Calculations on the tantalum-containing Σ = 3 (112)[1$\bar{1}$0] symmetrical tilt boundary in face-centred cubic Ir (substituting for Ir, 2.76 solute atoms per nm²) with PBEsol + Landauer transport (remark: the same calculation in r2SCAN missed its lab check on pure metals' clean boundaries; the solute hardly binds there; the solute's site lies off the boundary plane; may not be converged) yield a solute-induced increase in specific grain boundary resistance of 0.125 fΩ m², a specific resistance of 0.688 fΩ m², an average probability of electron reflection of 58.1 % and an area-normalized Landauer conductance of 0.8444 ×10¹⁵ S/m². With PBEsol + SOC + Landauer transport, we obtain for Ru impurity at the bcc W Σ9 (114)[1$\bar{1}$0] symmetric tilt GB (substituting for W, 1.17 solute atoms per nm²) (remark: the same calculation in r2SCAN missed its lab check on pure metals' clean boundaries; may not be converged) a solute-induced increase in specific grain boundary resistance of 0.030 fΩ m², a specific resistance of 1.62 fΩ m², an average probability of electron reflection of 56.7 % and an area-normalized Landauer conductance of 0.3492 ×10¹⁵ S/m². With PBEsol + Landauer transport, we obtain for Si at the Σ19 (331)[1-10] symmetric tilt grain boundary in fcc Al (substituting for Al, 1.15 solute atoms per nm²) (remark: the same calculation in r2SCAN missed its lab check on pure metals' clean boundaries; may not be converged) a solute-induced increase in specific grain boundary resistance of -0.002 fΩ m², a specific resistance of 0.336 fΩ m², an average probability of electron reflection of 32.9 % and an area-normalized Landauer conductance of 0.9769 ×10¹⁵ S/m². With r2SCAN + Landauer transport, we obtain for Mg impurity at the bcc Mo Σ9 (221)[1$\bar{1}$0] symmetric tilt GB (substituting for Mo, 3.36 solute atoms per nm²) (remark: this method missed its lab check on pure metals' clean boundaries; may not be converged) a solute-induced increase in specific grain boundary resistance of 0.218 fΩ m², a specific resistance of 1.11 fΩ m², an average probability of electron reflection of 57.1 % and an area-normalized Landauer conductance of 0.5139 ×10¹⁵ S/m². Calculations on Al on the Si site at the (111) twin boundary in MnP-type NiSi (2.63 solute atoms per nm²) with PBEsol + Landauer transport (remark: the same calculation in r2SCAN missed its lab check on pure metals' clean boundaries; the solute hardly binds there; the solute's site lies off the boundary plane; may not be converged) yield a solute-induced increase in specific grain boundary resistance of 0.010 fΩ m², a specific resistance of 1.48 fΩ m², an average probability of electron reflection of 47.8 % and an area-normalized Landauer conductance of 0.3240 ×10¹⁵ S/m². With PBEsol + Landauer transport, we obtain for Si at the Σ11 (332)[1$\bar{1}$0] STGB in fcc Cu (substituting for Cu, 0.83 solute atoms per nm²) (remark: the same calculation in r2SCAN missed its lab check on pure metals' clean boundaries; may not be converged) a solute-induced increase in specific grain boundary resistance of 0.017 fΩ m², a specific resistance of 0.199 fΩ m², an average probability of electron reflection of 18.2 % and an area-normalized Landauer conductance of 0.9174 ×10¹⁵ S/m². Calculations on Ni-site W in the Σ5 (210)/[001] symmetric tilt GB of NiAl with the CsCl structure (1.36 solute atoms per nm²) with r2SCAN + Landauer transport (remark: this method missed its lab check on pure metals' clean boundaries; may not be converged) yield a solute-induced increase in specific grain boundary resistance of 0.224 fΩ m², a specific resistance of 1.04 fΩ m², an average probability of electron reflection of 51.5 % and an area-normalized Landauer conductance of 0.4940 ×10¹⁵ S/m². Calculations on Sn at the Σ11 (113)[1-10] symmetric tilt grain boundary in fcc Rh (substituting for Rh, 8.35 solute atoms per nm²) with PBEsol + Landauer transport (remark: the same calculation in r2SCAN missed its lab check on pure metals' clean boundaries; may not be converged) yield a solute-induced increase in specific grain boundary resistance of 0.549 fΩ m², a specific resistance of 0.750 fΩ m², an average probability of electron reflection of 63.8 % and an area-normalized Landauer conductance of 0.8499 ×10¹⁵ S/m². With r2SCAN + Landauer transport, we obtain for Mg substituting for Ti at the (113) twin boundary in C54 TiSi$_2$ (2.79 solute atoms per nm², with a the shortest axis and c the longest) (remark: this method missed its lab check on pure metals' clean boundaries; the solute changed the boundary's structure; may not be converged) a solute-induced increase in specific grain boundary resistance of 0.57 fΩ m², a specific resistance of 2.24 fΩ m², an average probability of electron reflection of 57.4 % and an area-normalized Landauer conductance of 0.2559 ×10¹⁵ S/m². With r2SCAN + Landauer transport, we obtain for substitutional Mn on the Si sublattice at the Σ3 (112)[1$\bar{1}$0] symmetric tilt boundary in fluorite CoSi$_2$ (0.96 solute atoms per nm²) (remark: this method missed its lab check on pure metals' clean boundaries; what a magnetic solute adds depends strongly on the functional; may not be converged) a solute-induced increase in specific grain boundary resistance of 0.090 fΩ m², a specific resistance of 1.80 fΩ m², an average probability of electron reflection of 59.4 % and an area-normalized Landauer conductance of 0.3297 ×10¹⁵ S/m². With LAK + Landauer transport, we obtain for Ta substituting for Al at the Σ5 (310)[001] symmetric tilt grain boundary in θ-CuAl2 (1.1 solute atoms per nm²) (remark: the same calculation in r2SCAN missed its lab check on pure metals' clean boundaries; may include another fault beside the boundary; may not be converged) a solute-induced increase in specific grain boundary resistance of 0.182 fΩ m², a specific resistance of 0.706 fΩ m², an average probability of electron reflection of 39.1 % and an area-normalized Landauer conductance of 0.5539 ×10¹⁵ S/m².